TlMgLu (213̄1) surface (P6̄2m, hexagonal) / r²SCAN / specific surface energy 1.1 J/m²